Computed values

Q: What does r2SCAN+rVV10//rev-vdW-DF2 give for Ir(hfac)(CO)2 adsorbed on Ir(211) precovered with 1.1 hfac per nm² (1.82 nm² cell, hfac: hexafluoroacetylacetonate) (remark: the same calculation in rev-vdW-DF2 missed its lab check on clean surfaces)?
A: The binding energy to the surface (negative if bound) is -4.74 eV.

Q: What does TASK give for an O vacancy with added F near the interface of HfO2/SiO2 on Si(001) (0.1 Å into the amorphous SiO2 from interface 1, the upper (001) face of Si against SiO2) (remark: one site in one model; the same calculation in HSE06 missed its lab check)?
A: The thermodynamic transition level ε(+1/-1) relative to the Si valence band maximum is 0.62 eV.

Task: estimate the DD-RSH-CAM result for substitutional Na on the Zr site in HfZrO4 (space group Cmmm).
Answer: E(0/+1) - E_VBM 1.58 eV

Task: estimate the HSE06 on r2SCAN geometries result for an O atom (bonded to 2 In and 1 Ga; to 2 In and 2 Ga without the defect; 2.75 Å from the defect) at an O vacancy holding two H (charge 0; as two H on metals; the missing O was bonded to 3 Ga; nearest metals Ga at 2.1 Å, Ga at 2.3 Å, Ga at 2.9 Å, Zn at 3.0 Å and Ga at 3.2 Å) in amorphous In-Ga-Zn oxide (In:Ga:Zn = 1:4:1) (remark: such values missed their lab check; a learned potential made the glass; includes a lasting rearrangement of the glass).
Answer: ¹⁷O quadrupolar coupling constant C_Q 5.26 MHz

Q: What does r²SCAN give for a pair made of substitutional In on the Sn site and substitutional N on the O site in rutile SnO2 (space group P42/mnm) (charge +4, C1 symmetry, atom: the defect's N, with 2 O as neighbours)?
A: The ∠(O–N–O) is 115 degrees.

Task: estimate the ωB97M-V/SMD//B3LYP-D4 result for the aqueous oxidation of the In-P bond of In(OH)2(H2O)-PH2 (a cluster model of InP) by H2O2 (no further explicit waters, etchant at 1 mol/L, an alternative to the lowest path found, multistep oxidation) (remark: this method missed its lab check; the vibrations don't confirm a saddle; probably too high, as this functional overestimates saddles with a long O-O bond; the metal has fewer neighbors than in many solids, so may react far more easily than its film; the metal may hold too few waters; ωB97M-V's barriers on metals are below measured ones).
Answer: Gibbs free energy barrier at 25 °C (largest rise from the reactants or any preceding minimum) 132.8 kJ/mol

Task: estimate the DD-PBE0 on HSE06 geometries result for Ta on Al's site in α-Al2O3 (space group R-3c) (charge 0, spin 1, about C3 symmetry, nucleus: Ta with 6 O at 2.04 to 2.12 Å, part of the defect and with the most spin) (remark: transition-metal guests' couplings missed their lab check; the orbital term is left out, and may be large; the isotropic part lacks core polarization).
Answer: dipolar hyperfine coupling constant of ¹⁸¹Ta (T in A∥ = a_iso + 2T) -31.5 MHz

Q: What does TASK give for interstitial O at the interfaces of SiO2 on both polar surfaces of Al0.25Ga0.75N (0.5 Å into the amorphous SiO2 from interface 2, the N face, (000-1), of Al0.25Ga0.75N against SiO2, bonded to 1 Ga + 1 Si at charge +2, bonded to 1 Ga + 1 Si at charge -2) (remark: one site in one model; includes a wider rearrangement of the stack; the defect moves or rebonds away from this site; not converged with the cell's size; the same calculation in HSE06 missed its lab check)?
A: The disproportionation energy U_eff for 2 D^q → D^(q+1) + D^(q−1), q = +1 is 0.03 eV.

Task: estimate the harmonic transition-state theory on optB88-vdW//rev-vdW-DF2 result for the reaction Ti(CH3)Cl3* → TiCl3* + CH3* on Al-terminated γ-TiAl(110) precovered with 6.6 C2H5 per nm² (cell cross-section 1.37 nm^2) (remark: the same calculation in rev-vdW-DF2 missed its lab check on clean surfaces' barriers; the surface itself rearranges; an adsorbed state may be short-lived; the barrier may be far too high, as the path may not begin at the reactant's lowest pose; the layer rearranges into a higher form than its reference, and a lower one may exist; may include a further rebuilding of the surface; may be too fast, as any rise to the separated fragments isn't counted).
Answer: base-10 logarithm of the forward reaction rate constant in s⁻¹ at 200 °C -25.1, base-10 logarithm of the forward reaction rate constant in s⁻¹ at 300 °C -19.1 and base-10 logarithm of the forward reaction rate constant in s⁻¹ at 400 °C -14.9

Q: What does GGA-PBEsol give for the band of the skeletal bend at CH bonded to two C, Pt and Ru (mixed with the bend of CH bonded to two C, Pt and Ru; the higher in wavenumber of 2 such; one mode per cell) at the reacting site after the step Pt(MeCp)Me3 → C9H15Pt* + H* (Pt(MeCp)Me3 dissociates at a C-H bond of the ring's methyl) on bare Ru(0001) surface (supercell cross-section 1.0 nm²) (remark: such values missed their lab check in r2SCAN+rVV10; the product may have lower forms)?
A: The band position (harmonic approximation) is 857 1/cm.

Q: What does HSE06 on r2SCAN geometries give for Ge-substituted AlAs (F-43m, 3.12% Ge occupancy on the As site, 6.8×10²⁰ cm⁻³) (neutral dopants on a regular lattice, r2SCAN cell of the dopant-free crystal, SOC off) (remark: not checked against measurements)?
A: The mean energy of the minority-spin Ge p level in the valence band (above the valence band edge) is -0.520 eV, the bottom of the minority-spin Ge p level in the valence band (above the valence band edge) is -0.52 eV, the top of the minority-spin Ge p level in the valence band (above the valence band edge) is -0.52 eV, the filling of the minority-spin Ge p level in the valence band is 100 % and the share on Ge of the minority-spin Ge p level in the valence band is 31 %.

Task: estimate the ωB97X-D3(BJ) result for the transition structure for formation of SnH2(CH3)2 and SiH3CH3 via gas-phase ligand exchange of SnH(CH3)3 with SiH4 (reaction path with spin multiplicity 1).
Answer: forming Si–C bond length 2.21 Å and Mayer's bond order for the nascent silicon-carbon bond 0.59